Computed values

1. Mn2Ni3Ge (R-3m): r2SCAN product of resistivity and electron mean free path along the least favourable axis 21.3 ×10⁻¹⁶ Ω m²
2. La8As3SeS4 (R-3m): r²SCAN+rVV10 product of resistivity and electron mean free path along the least favourable axis 23.2 ×10⁻¹⁶ Ω m²